Simulation summary

Rb2MnBr2Cl2 (space group I4/mmm), 1 + 1 superlattice by DD-r²SCANH (remark: not the ground state) -> calculated energy band gap 5.91 eV
Fe<sub>2</sub>CuCo<sub>2</sub>NiCd<sub>2</sub> (space group #115) by SevenNet-l3i5 (machine-learned potential) (remark: doubtful: it relaxed to a cell whose proportions differ from the given one's by over 8%) -> formation energy per atom 0.20 eV per atom
ZnCdSe<sub>2</sub> (space group #160), 1 + 1 superlattice by GGA-PBEsol -> Hill-averaged shear modulus G<sub>H</sub> 20.24 GPa, E<sub>VRH</sub> 54.30 GPa, ν<sub>H</sub> 0.341, longitudinal sound speed in the polycrystalline material 3.899 km s⁻¹, polycrystalline shear wave velocity 1.914 km s⁻¹, elastic Debye temperature θ<sub>D</sub> 218.2 K
BaLi<sub>2</sub>O<sub>2</sub> (space group #141) by MACE-MPA-0 (machine-learned potential) -> formation energy per atom -2.01 eV per atom
NiMoAs<sub>2</sub> (space group #194) by MACE-MPA-0 (machine-learned potential) -> Hill-averaged shear modulus G<sub>H</sub> 77.00 GPa, E<sub>VRH</sub> 200.7 GPa, c<sub>11</sub> 231.9 GPa, c<sub>12</sub> 105.1 GPa, c<sub>13</sub> 145.2 GPa, c<sub>33</sub> 311.1 GPa
Ba2PtCuSb2 (space group P-6m2) by BLYP (remark: doubtful: it includes the strain energy of another functional's geometry) -> formation energy per atom -0.89 eV per atom
GeBiSe (space group C2/m) by LDA -> calculated energy band gap 0.00 eV
MnCu<sub>4</sub>ZnInGa (space group #123), 1 + 1 superlattice by GGA-PBEsol -> mean atomic volume 13.4 Å^3/atom
CuNiZn<sub>2</sub>Ge (space group #13), 2 + 2 superlattice by HSE -> DOS within ~0.4 eV of E<sub>F</sub> 0.202 states/eV per atom
AgCu2Br4 (space group P-42m) by PET-MAD-S 1.6 (machine-learned potential) -> formation energy per atom -0.52 eV per atom
SrCaAu<sub>2</sub>Zn<sub>2</sub> (space group #14), 2 + 2 superlattice by r²SCAN -> mean Sr–neighbor distance (16 nearest neighbors) 3.447 angstrom, mean Ca–neighbor distance (16 nearest neighbors) 3.403 angstrom
HgSbAs (space group #160) by GGA-PBEsol -> DOS within ~0.4 eV of E<sub>F</sub> 0.319 states/eV per atom
RbAuC2 (space group P42/mmc) by AK13 (remark: doubtful) -> directionally averaged hole effective mass (harmonic mean) 0.894 m0
Ti<sub>2</sub>Pt<sub>2</sub>CuPdAu<sub>2</sub> (space group #115), 2 + 2 superlattice by GGA-PBEsol -> formation energy per atom -0.57 eV per atom
Ti<sub>2</sub>TaNbBi<sub>2</sub> (space group #99), 1 + 1 superlattice by r²SCAN -> mass density 11.06 g/cm³, mean NN distance 2.898 angstrom, lattice parameter along the a axis 3.609 angstrom, c-axis lattice parameter 9.080 angstrom, mean Nb–neighbor distance (10 nearest neighbors) 2.998 angstrom, mean Ta–neighbor distance (10 nearest neighbors) 2.994 angstrom
TaNi2 (space group I4/mmm) by GGA-PBEsol -> DOS within ~0.4 eV of E<sub>F</sub> 0.493 states/eV per atom